Calculated properties

Within HSE06 on r²SCAN geometries, a Ga atom (bonded to 4 O and 1 H; to 5 O without the defect; 1.91 Å from the defect) at an O vacancy holding two H (charge 0; as two H on metals; the missing O was bonded to 1 In and 2 Ga; nearest metals Ga at 1.9 Å, Ga at 2.0 Å, In at 2.2 Å, In at 3.2 Å and Ga at 3.2 Å) in a-In-Ga-O (cation ratio In:Ga = 1:1) (remark: such values missed their lab check; a learned potential made the glass) is found to have a ⁷¹Ga NMR quadrupolar coupling parameter C_Q of -21.5 MHz.

Within DFT-r2SCAN, a Ga atom (bonded to 4 O at 1.81 to 1.97 Å) in amorphous InGaZnO4 of low density (4.75 g/cm³) (defect-free, quenched sample 7) (remark: such values missed their lab check; a learned potential made the glass) is found to have a ⁷¹Ga NMR quadrupolar coupling parameter C_Q of 48.0 MHz and a ηQ of 0.67.